We ran DFT-PBEsol on ZrNiSb (#186) (on the lattice of TiNiSb) and found that its electronic density of states near the Fermi level (within about 0.2 eV) is 0.482 states/eV per atom, its direction-averaged ωp is 2.522 eV, its Drude ħω_p (ab-plane component) is 1.471 eV, its Drude plasma energy ħω_p along the c axis is 3.841 eV, its orientationally averaged ρλ figure of merit is 24.03 10⁻¹⁶ Ω m² and its ρ0λ within the basal plane is 73.57 10⁻¹⁶ Ω m².